{"formula": "AlLiO2", "sg": "I4_1/amd", "case": "Al-site Hg (Hg_{Al}), 1 out of 10", "xc": "HSE06", "theoretical largest Eg near the Fermi energy [eV]": 4.254, "theoretical energy gap between occupied and unoccupied states [eV]": 1.419, "total spin magnetic moment of the cell [Bohr magnetons]": 1, "maximum spin magnetic moment on a single atom [Bohr magnetons]": 0.233}
{"formula": "Al3Ga2Ag", "sg": "C2/m", "xc": "mBEEF", "remark": "doubtful", "N(E) within ~0.4 eV of EF [states/eV per atom]": 0.378}
{"formula": "CuPdSr3", "sg": "P2_1/m", "xc": "LDA", "N(E) within ~0.2 eV of EF [states/eV per atom]": 0.528}
{"formula": "Ni3FeMn8As4", "sg": "P-43m", "xc": "PBEsol", "N(E) within ~0.4 eV of EF [states/eV per atom]": 0.902, "near-EF spin polarization [%]": 20.65, "maximum spin magnetic moment on a single atom [Bohr magnetons]": 2.816, "excess enthalpy over a mechanical mixture of F-43m Mn2FeAs and F-43m Mn2NiAs [meV/atom]": 1.401}
{"formula": "L12 Rh3Ta", "case": "Ta-site Pb (Pb_{Ta}), 1 out of 8", "xc": "r2SCAN+rVV10", "substitutional energy [eV]": 2.46}
{"formula": "Ti4MoN4", "sg": "I4/m", "xc": "r2SCAN+SOC", "remark": "doubtful: it includes the strain energy of another functional's geometry", "formation energy per atom [eV/atom]": -1.64}
{"formula": "Pt8La3Ca", "sg": "R3m", "case": "neutral antisite La on the Pt sublattice (La_{Pt}) (site 4 of 4), 48-site supercell", "xc": "PBEsol", "N(E) within ~0.4 eV of EF [states/eV per atom]": 0.512}
{"formula": "Ni4Pd2RuFeB4", "sg": "Amm2", "xc": "PBEsol+DMFT", "largest long-lived d-shell local moment in the paramagnetic state [Bohr magnetons]": 1.732, "largest instantaneous d-electron local moment [Bohr magnetons]": 2.316, "quasiparticle mass renormalization": 2.301}
{"formula": "delta-Cr", "case": "(001) slab, 10.7 Å thin film", "observed": "Cr (Im-3m): work function = 4.6 eV (clean surface)", "xc": "vdW-DF3-opt2", "work function φ [eV]": 5.07}
{"formula": "BiCu2AgF8", "sg": "I-4", "xc": "LDA", "maximum spin magnetic moment on a single atom [Bohr magnetons]": 0.000}
{"formula": "Hg2Cd2S3Te", "sg": "Pm", "case": "neutral antisite Te on the S sublattice (Te_{S}) (site 2 of 3), 32 atoms per supercell, pure elements as reference", "xc": "PBEsol", "defect formation energy [eV]": 0.44}
{"formula": "Rh2NdGe2", "sg": "I4/mmm", "case": "(100) slab, 4.1 Å thin film", "xc": "PBEsol+SOC", "N(E) within ~0.2 eV of EF [states/eV per atom]": 2.963, "maximum spin magnetic moment on a single atom [Bohr magnetons]": 3.135, "largest magnitude of the atomic orbital moment μL [Bohr magnetons]": 4.087}
{"formula": "Bi2NiCoZr2", "sg": "P-4m2", "xc": "PBEsol", "remark": "doubtful", "excess enthalpy over a mechanical mixture of F-43m ZrNiBi and F-43m ZrCoBi [meV/atom]": -0.846}
{"formula": "SnGe9", "sg": "Cm", "case": "Ge-site P (P_{Ge}) (site 4 of 5), 1 out of 27", "xc": "PBEsol", "cell parameter a [Å]": 7.058, "b [Å]": 20.37, "unit-cell parameter c [Å]": 4.093, "avg. dopant–NN distance (4 neighbors) [Å]": 2.433, "ΔV/V (per-atom volumes) [%]": 0.161}
{"formula": "AgInBi", "sg": "F-43m", "case": "neutral Ag vacancy, 24-atom cell", "xc": "r2SCAN", "average outward breathing displacement of the defect's nearest neighbours [Å]": -0.138, "maximum displacement of a host atom from its unrelaxed position [Å]": 0.278}
{"formula": "GaAg2PdY4", "sg": "R-3m", "case": "(10-10) slab, 7.2 Å thin film", "xc": "r2SCAN", "theoretical energy gap [eV]": 0.00}
{"formula": "Ni5Pd3Cu4Sn4", "sg": "Pmmm", "xc": "HSE06", "formation energy per atom [eV/atom]": -0.22}
{"formula": "InPdPtLa", "sg": "P-6m2", "case": "Pt-site Ag (Ag_{Pt}), 1 out of 8", "xc": "MS1", "N(E) within ~0.4 eV of EF [states/eV per atom]": 0.495}
{"formula": "Pt2HfSe3Te3", "sg": "Cm", "case": "two-dimensional structure, 2-layer slab", "xc": "optB88-vdW", "remark": "doubtful", "electron affinity [eV]": 4.66}
{"formula": "WSi2C3", "case": "(010)-oriented slab, film thickness ~14 Å, plane indexed on the ordered lattice", "xc": "HSE06", "work function φ [eV]": 5.29}
{"formula": "GeO2", "sg": "C2/m", "case": "(001) surface, 19.6 Å film", "observed": "bulk GeO2 (rutile, P42/mnm): band gap = 4.68 eV", "xc": "AM05", "theoretical minimum direct band gap [eV]": 2.417}
{"formula": "Ga2ZnMn5", "sg": "I4/mmm", "case": "(100) slab, 9.4 Å thin film", "xc": "HSE12", "remark": "doubtful: it includes the strain energy of another functional's geometry", "surface energy γ [J/m^2]": 0.90}
{"formula": "Al3Ir", "sg": "P4_2/mnm", "xc": "LDA", "N(E) within ~0.4 eV of EF [states/eV per atom]": 0.161}
{"formula": "Al3PdSc3Si2", "sg": "P-62m", "xc": "r2SCAN+D3(BJ)", "N(E) within ~0.2 eV of EF [states/eV per atom]": 0.371}